Simulation summary

HSE predicts that B on Ga's site next to Be on Ga's site in wurtzite GaN [P63mc] (charge 0, spin 1/2, about Cs symmetry, nucleus: Ga with 4 N at 1.92 to 2.01 Å, 2.01 Å from the atom with the most spin, mean of 2 alike) has a quadrupole coupling eQVzz/h of ⁶⁹Ga of 20.1 MHz, a field-gradient asymmetry η of 0.38, a net spin on the atom (in its Voronoi cell) of -0.007 electrons, a net s spin on the atom (in its PAW sphere) of -0.005 electrons, a net p spin on the atom (in its PAW sphere) of -0.011 electrons and a net d spin on the atom (in its PAW sphere) of 0.007 electrons.